Simulation summary

reaction Al(N(CH3)2)F2* → AlF2* + N(CH3)2* on Al-terminated D023-ZrAl3(110) / RPBE//rev-vdW-DF2 (remark: this method puts whole depositions too far uphill) / reaction energy E_rxn, non-interacting separate adsorbates 0.00 eV
Hf(NH2)I4* → HfI4* + NH2* on Hf/N-terminated HfN(100) / r2SCAN+rVV10//rev-vdW-DF2 (remark: this method puts whole depositions too far uphill) / reaction energy E_rxn, non-interacting separate adsorbates -0.12 eV
Ga2O3 (amorphous), reaction Ga-O + NH3 → Ga-NH2 + H-O of one molecule with one Ga-O bond, lowest value found among bonds of this type / PBE0-D3(BJ) on r2SCAN+rVV10 geometries (remark: the same calculation in r2SCAN+rVV10 missed its lab check on reaction energies; a learned potential made the glass; the search is unsure in glasses with a metal; the attacked bond doesn't fully break; includes a lasting rearrangement of the glass) / reaction energy relative to the gas-phase molecule and the pristine glass (negative = exothermic) -1.07 eV
elementary step CH3CCHCCH3* → CH3CCHCCH2* + H* on the Al/Cu-terminated θ-CuAl2(101) surface / rev-vdW-DF2 (remark: not checked against measurements; the surface itself rearranges) / reaction energy E_rxn, non-interacting separate adsorbates 0.06 eV